Y2ZnGeO6 [Cc]; r2SCAN; volumetric mass density: 5.56 g/cm³; energy relative to competing phases: 18 meV atom⁻¹; energy of cohesion: 5.91 eV/atom
Gd3RuO6 [P21/c]; r2SCAN; bulk elastic modulus: 167 GPa
K4FeTe3 [P21/m]; r2SCAN+rVV10; total magnetic moment per atom: 0.0 μB/atom
Cs12Ba6MnMo11O48 [P1]; r2SCAN+U; formation energy: -2.4 eV/atom
Co4Si7 [R-3m], double counting: fixed, bands: r2scan, kelvin: 600; r2SCAN+DMFT at 600 K with a fixed double counting; smaller of the magnetic-ion shares of the valence and conduction band edge states in DMFT, taken as 0 when no gap exists or a wide band sets it: 0.00 %
Cr2O3 [P6322]; r2SCAN+U; largest atomic magnetic moment: 2.43 μ_B; volume magnetization μ0M: 0.00 T; min(E_non-FM) − EFM: -88 meV per magnetic atom; vs observed: Cr2O3 (R-3c): ordered moment 2.8 μB (for Cr, 4.2 K)
LaCoPt4 [P6/mmm]; PBEsol; atomic volume: 17 Å³/atom
Nd2CuTiO6 [P-1]; r2SCAN (remark: 4f moments left out); largest atomic magnetic moment: 0.66 μ_B; volume magnetization μ0M: 0.00 T; min(E_non-FM) − EFM: -8.7 meV per magnetic atom
GdV [C2/c]; r2SCAN; volumetric mass density: 7.22 g/cm³; energy relative to competing phases: 48 meV atom⁻¹; energy of cohesion: 4.30 eV/atom; total DOS at the Fermi energy: 0.96 per eV per atom
Pb2HgF6 [Cmce]; derived from DFT (r2SCAN); band gap of the r2SCAN starting point for G0W0: 3.11 eV
Ge3As6S [C2/m]; r2SCAN+rVV10; volumetric mass density: 4.76 g/cm³; energy relative to competing phases: 26 meV atom⁻¹; energy of cohesion: 3.45 eV/atom
Pa2IrAl3 [P63/mmc]; r2SCAN; total magnetic moment per atom: 0.0 μB/atom
Sr4CaTi4VN10(001) [P21/m]; r2SCAN; specific surface energy: 0.7 J/m2
BiVO4 [P21/c]; r2SCAN; volumetric mass density: 6.98 g/cm³; energy relative to competing phases: 56 meV atom⁻¹; energy of cohesion: 5.11 eV/atom; vs observed: BiVO4 (pucherite, Pbcn): density 6.69 g/cm³
FeO2 [C2/m]; r2SCAN; volumetric mass density: 4.38 g/cm³; energy relative to competing phases: 159 meV atom⁻¹; energy of cohesion: 4.71 eV/atom
CuIn2GeO6 [C2/c]; r2SCAN+rVV10; formation energy: -1.7 eV/atom
Mg2SbI [Cmcm]; r2SCAN+rVV10; total magnetic moment per atom: 0.0 μB/atom
Mg5CBi2 [C2/m]; r2SCAN+rVV10; volumetric mass density: 5.39 g/cm³; energy relative to competing phases: 48 meV atom⁻¹; energy of cohesion: 2.88 eV/atom; total DOS at the Fermi energy: 0.02 per eV per atom
BaSr2PbO [P4/mmm]; r2SCAN+rVV10; total magnetic moment per atom: 0.0 μB/atom
chalcopyrite LiInTe2 [I-42d], light: 520, lifetime: 1, gap: HSE06, bands: semilocal; HSE06, with r2SCAN's spin-orbit correction; computed cell absorber Eg: 2.06 eV; vs observed: band gap 1.5 eV (tetragonal, direct)
Cs2PbZnO4 [I-4]; r2SCAN; volumetric mass density: 6.19 g/cm³; energy relative to competing phases: 48 meV atom⁻¹; energy of cohesion: 3.50 eV/atom
CuSiO3 [Pmma]; r2SCAN; total magnetic moment per atom: 0.0 μB/atom
Fr4SnTe4 [P-43m]; r2SCAN+rVV10; modulus of rigidity (G): 5 GPa; Young's modulus (Y): 13 GPa
Al2Sn2O5 [Ccc2]; r2SCAN+rVV10; total magnetic moment per atom: 0.0 μB/atom
AgMn(SeO4)2 [P-1]; HSE06; modulus of elasticity (HSE06): 45 GPa; modulus of rigidity (G): 17.9 GPa; Heyd–Scuseria–Ernzerhof (HSE06) bulk modulus B: 31 GPa; ν_poly: 0.261
FeTaO4 [Pmc21]; HSE06; computed Eg^dir: 3.98 eV
Cu2ZrO3 [P-1]; r2SCAN; volumetric mass density: 6.56 g/cm³; energy relative to competing phases: 68 meV atom⁻¹; energy of cohesion: 5.73 eV/atom; total DOS at the Fermi energy: 0.09 per eV per atom
NaFeO(SeO3) [P21/c]; r2SCAN+U+rVV10; largest atomic magnetic moment: 3.88 μ_B; volume magnetization μ0M: 0.00 T; min(E_non-FM) − EFM: -153.5 meV per magnetic atom
YMn2Cu2As2Te2 [P-3m1]; r2SCAN; largest atomic magnetic moment: 3.97 μ_B; volume magnetization μ0M: 0.00 T; magnitude of the spin polarization at the Fermi level: 0.00 %; min(E_non-FM) − EFM: -105 meV per magnetic atom
MgZrFe2Co2 [Imm2]; r2SCAN; atomic volume: 14 Å³/atom
BaMn2N2 [I4/mmm]; r2SCAN; largest atomic magnetic moment: 3.28 μ_B; volume magnetization μ0M: 0.00 T; min(E_non-FM) − EFM: -670 meV per magnetic atom
MgZn2P2 [P-3m1]; HSE06; computed band gap: 1.2 eV